Calculated properties

- α-cristobalite SiO2(101) with a single-silanol density of 4.9 nm⁻², band of the O-H stretch of hydrogen-bonded OH bonded to Si (the higher in wavenumber of 2 such; one mode per cell) at the reacting site after the step Si-O-H* + HfCl4 → Si-O-HfCl3* + HCl (earlier: SiCl4 binds at O-H and loses Cl as HCl, then H2O replaces the grafted group's Cl with OH, releasing HCl (three times)), cell area 1.6 nm²: DFT (PBEsol) (remark: the product may have lower forms) average length of the bonds undergoing the stretching vibration 0.998 angstrom